Calculated properties

formula & space group & case & theory & remark & magnetic moment on the Ru atom [μB] \\
\hline
Ir & Fm$\bar{3}$m & foreign Ru atom on the (111) crystal face, substitutional Ru in the Ir edge row of a close-packed step (type B, triangular microfacet), Ru–Ru spacing 8.1 Å along the step, unreconstructed vicinal (332) with 12.5 Å terraces & r²SCAN+rVV10 on rescaled PBEsol geometries & relaxed with another moment than this method's; a lower electronic state may be missing & 1.1 \\